DFT results

According to r²SCAN on r²SCAN+rVV10 geometries, a surface Rh atom (bonded to 9 Rh, and to Cl and Zr of the adsorbate; 0.1 Å above the adsorbate-free surface's top heavy atom; one of 3 alike) beside intact adsorbed ZrCl4 on pristine Rh(111) (coverage 1.01 per nm²) has an initial-state Bader charge of Rh (no core hole) of 0.04 e, a Bader charge on Rh in the core-hole state, including the charge of the hole of -0.07 e and a spread of the Rh 3d5/2 initial-state shifts across like atoms (highest minus lowest) of 0.06 eV.